DFT results

mBEEF predicts that a neutral Co-on-Sn antisite in MnCo2Sn [P4/mmm] (32-atom cell) has a near-Fermi-level density of states (DOS, window half-width ≈ 0.4 eV) of 0.646 states/eV per atom, a spin polarization near E_F of -12.82 %, a net spin magnetic moment per cell of 47.3 μ_B and a largest atomic spin magnetic moment of 3.598 μ_B.

BLYP gives Y2FeZnC [P4/mmm] a near-Fermi-level density of states (DOS, window half-width ≈ 0.4 eV) of 0.516 states/eV per atom.

HSE06+D3 gives a 2D sheet of V2O5 (vanadium pentoxide) [C2/m] (thickness of 2 layers) an ionization energy of 9.90 eV.

DFT (r2SCAN) predicts that an As atom occupying a P lattice site in Pa3P4 [I-43d] (1 in every 16 substituted) has a substitution energy of 0.38 eV.

DFT (PBEsol) gives a P atom occupying a Si lattice site (site 1 of 8) in GeSi8C [R3m] (1 in every 32 substituted) a substitution energy of -0.59 eV.

HISS gives a (10-10)-oriented film of Y3PSe2 (slab thickness ca. 14 Å, Miller indices {211} in the underlying cubic lattice, In substitution at the outermost Y positions) a work function of 4.13 eV.

optB88-vdW gives the (100) surface of TiTaCu [P4/nmm] (4.8 Å film) a near-Fermi-level density of states (DOS, window half-width ≈ 0.2 eV) of 0.958 states/eV per atom.

PET-MAD-S 1.6 (machine-learned potential) predicts that a (110)-oriented surface of IrRh [Pmmn] (film thickness 8.8 Å) has a surface formation energy of 2.41 J/m².

DFT (r2SCAN) gives a (100)-oriented surface of KAgF5 [C2/m] (film thickness 8.5 Å) a mean nearest-neighbour distance of 2.053 Å, a slab thickness d between the centres of the outermost atoms of 6.816 Å and a shortest nearest-neighbor distance of 1.905 Å.

DFT (r2SCAN) predicts that the (10-10) surface of Y2Pd6Sb3 [P-62m] (6.6 Å film) has a mean nearest-neighbour distance of 2.654 Å, a slab thickness d between the centres of the outermost atoms of 5.516 Å and a shortest nearest-neighbor distance of 2.590 Å.

DFT (r2SCAN) predicts that an O atom occupying a N lattice site in Ti3InN [Pm-3m] (1 in every 8 substituted) has a calculated energy of the lowest unoccupied state relative to the highest occupied state of 0.000 eV.

DFT (r2SCAN) gives a (110)-oriented surface of inverse Heusler Fe2CoAl (film thickness 9.9 Å) a calculated E_gap of 0.00 eV.

hybrid DFT (HSE06) predicts that CaMgO4 [P21/c] has an enthalpy of formation of -1.86 eV per atom.

rVV10 predicts that a 2D sheet of Ta2WMoO11 [R3m] (thickness of 2 layers) has a cleaving energy of 0.54 J/m².

N12 gives a (100)-oriented surface of CaPt2AlSi [P4/nmm] (film thickness 4.1 Å) (remark: doubtful) a work function of 3.10 eV.

PET-OMat-S (machine-learned potential) gives a (100)-oriented surface of Tl2MnSiSe4 [I-42m] (film thickness 11.9 Å) (remark: not the ground state) a surface formation energy of 0.11 J/m².

DFT (r2SCAN) gives a Ga atom occupying a Hg lattice site in Na2HgSnSe4 [I-4] (1 in every 4 substituted) a unit cell dimension a of 6.804 Å, a lattice constant c of 10.41 Å, an average nearest-neighbor distance at the 4-coordinate dopant site of 2.397 Å and a volumetric strain based on volume per atom of -2.371 %.

mBEEF gives a (100)-oriented surface of CaP3 (calcium triphosphide) [C2/m] (film thickness 7.9 Å) (remark: doubtful: it includes the strain energy of another functional's geometry) a surface formation energy of 0.99 J/m².

DFT (PBEsol) predicts that a Co atom occupying a Ni lattice site (site 1 of 4) in IrPt4Ni7 [P-3m1] (14.3% Co doping) has a near-Fermi-level density of states (DOS, window half-width ≈ 0.4 eV) of 1.424 states/eV per atom, a spin polarization near E_F of -41.99 %, a net spin magnetic moment per cell of 6.027 μ_B and a largest atomic spin magnetic moment of 1.892 μ_B.

rSCAN gives MoGe2 (molybdenum digermanide) [P6222] (remark: doubtful) a refractive index at 589 nm of 5.240.

r²SCAN+D3(BJ) gives BiSb3S2Se4 [Pm] a D_calc of 5.841 g/cm^3, a mean nearest-neighbour distance of 2.685 Å, a unit cell dimension a of 7.110 Å, a b of 3.983 Å, a lattice constant c of 9.863 Å and a lattice parameter β (conventional cell) of 103.8 deg.

PET-OMat-S (machine-learned potential) gives SrIr2CuGa4 [R-3m] a stiffness matrix element C44 of 27.75 GPa, a ν (Hill average) of 0.356, a longitudinal wave velocity of the polycrystalline aggregate of 3.439 km/s, a transverse acoustic velocity v_T in polycrystalline form of 1.626 km/s and a Debye temperature derived from elastic moduli of 206.4 K.

rev-vdW-DF2 gives a (010)-oriented surface of HfPt3Pd4 [Immm] (film thickness 8.0 Å) (remark: doubtful: it includes the strain energy of another functional's geometry) a surface formation energy of 2.21 J/m².

mTASK gives a sheet of Hf2SnS4Se2 [Cm] (2 layers) a calculated E_gap of 1.53 eV.